Simulation summary

cubic Bi3LuO6 in Ia-3, No. 206; r2SCAN; volume: 16.2 Å³ per atom